DFT results

one-shot HSE06 on r2SCAN+rVV10 orbitals and geometries predicts that a vacuum-separated ZrO2 (112) slab containing 8 cation planes and constructed from the tetragonal structure (space group P42/nmc) (indexed on a 3.6 × 3.6 × 5.2 Å cell, with 5 H2O taken up on each face per 37 Å² cell) (remark: the same calculation in r2SCAN+rVV10 missed its lab check; the bare film is only metastable; it may have no barrier to the lower form; only metastable) has an E_ads per H2O on the clean slab (negative if exothermic) of -0.947 eV.

one-shot HSE06 on r2SCAN+rVV10 orbitals and geometries gives a free-standing Hf0.5Zr0.5O2 slab (parent phase: polar orthorhombic Pca21, orientation: (101), cation layers: 8) (polar axis c, Hf and Zr in alternate planes, 1×2 cell, with 3 × (OH⁻ added on the positive face and H⁺ added on the negative face) per 74 Å² cell) (remark: not checked against measurements; includes the effect of the field from its faces' net charge; the bare film is only metastable) a total-energy change per pair of compensating surface charges, relative to the bare film, with H2O consumed (negative if favored) of -2.061 eV.

r2SCAN+rVV10 gives a free-standing HfO2 slab (parent phase: polar orthorhombic Pca21, orientation: (011), cation layers: 8) (polar axis c, with 3 × (O added as a peroxide) on each face per 37 Å² cell) (remark: not checked against measurements; includes the effect of the field from its faces' net charge; the bare film is only metastable) an energy of the peroxide-bearing film minus that of the bare film and the O2 consumed, per added O of 0.375 eV.